First-principles data

triclinic Hf$_{3}$Ge$_{2}$O$_{10}$ (space group P1), NSP calculation by DFT (PBE) => atomic volume 12.2 A^3/atom
rhombohedral YInN$_{2}$ (space group R-3m) by DFT (r2SCAN) => atomic volume 13.6 A^3/atom
tetragonal KZnInAs$_{2}$ (space group I-4m2) by HSEsol => atomic volume 25.5 A^3/atom
trigonal Hf$_{3}$Se$_{2}$S$_{4}$ (space group P-3m1) by r2SCAN+rVV10 => atomic volume 23.3 A^3/atom